Calculated properties

Q: What does ωB97X-D3(BJ) give for gas-phase ligand exchange between GeCl$_4$ and BH$_3$ to form GeHCl$_3$ and BH$_2$Cl?
A: The Ge-Cl distance (reacting bond in the first reactant) is 2.11 Å, the Ge-Cl Mayer bond order (reacting bond in the first reactant) is 1.12, the Hirshfeld charge on the Ge in the first reactant is 0.42 e, the B-H distance (reacting bond in the second reactant) is 1.20 Å, the B-H Mayer bond order (reacting bond in the second reactant) is 0.98 and the Hirshfeld charge on the B in the second reactant is 0.18 e.